According to r²SCANh, MgGeSb2 (Pna2_1) (ε_biax = +1% in the (001) plane, all other strains zero) has a calculated smallest valence-to-conduction band gap at the same k-point of 1.165 eV.